1. orthorhombic AlB3N3Sb [Pmm2]: r2SCAN+D3(BJ) electronic density of states near the Fermi level (within about 0.2 eV) 0.107 states/eV per atom
2. monoclinic GaInAsSb [C2/m]: DFT (LDA) electronic density of states near the Fermi level (within about 0.2 eV) 0.381 states/eV per atom
3. hcp Cu [P63/mmc], at 9 GPa: DFT (LDA) electronic density of states near the Fermi level (within about 0.2 eV) 0.301 states/eV per atom, mean Fermi velocity ⟨vF⟩ 10.47 10⁵ m/s
4. tetragonal TiWRu2 [P4/mmm]: WC electronic density of states near the Fermi level (within about 0.2 eV) 0.726 states/eV per atom, mean Fermi velocity ⟨vF⟩ 4.498 10⁵ m/s
5. D0a Cu3Al: DFT-PBEsol electronic density of states near the Fermi level (within about 0.2 eV) 0.330 states/eV per atom
6. tetragonal BeAu2 [I4/mmm]: revPBE electronic density of states near the Fermi level (within about 0.2 eV) 0.245 states/eV per atom, mean Fermi velocity ⟨vF⟩ 11.14 10⁵ m/s
7. monoclinic PdPtCo2O4 [P2/m], +1.5% equibiaxial strain in (010): DFT-PBE electronic density of states near the Fermi level (within about 0.2 eV) 0.223 states/eV per atom, energy relative to the unstrained structure 6.532 meV per atom, average in-plane stress (tensile positive) 6.680 GPa
8. rhombohedral PtNiCu2 [R-3m]: DFT-PBE (remark: doubtful) electronic density of states near the Fermi level (within about 0.2 eV) 0.705 states/eV per atom
9. rhombohedral Ge5Si3C2 [R3m], -1.5% equibiaxial strain in (0001): GFN1-xTB (tight binding) electronic density of states near the Fermi level (within about 0.2 eV) 0.171 states/eV per atom
10. monoclinic MoSn2S6 [C2/m], (001) in-plane biaxial strain of -3.6%, no out-of-plane cell relaxation: DFT (LDA) (remark: doubtful: the run may have ended in a false, metastable or unconverged electronic or spin state) electronic density of states near the Fermi level (within about 0.2 eV) 0.480 states/eV per atom, spin polarization near the Fermi level 11.45 %, highest spin moment of any atom 0.301 μB
11. Mo6PtAl [Pm-3]: PBEsol+SOC electronic density of states near the Fermi level (within about 0.2 eV) 0.537 states/eV per atom
12. SiSn [Pm-3m]: DFT-PBE electronic density of states near the Fermi level (within about 0.2 eV) 0.559 states/eV per atom, mean Fermi velocity ⟨vF⟩ 13.53 10⁵ m/s, total energy with respect to the R-3m structure 230.5 meV per atom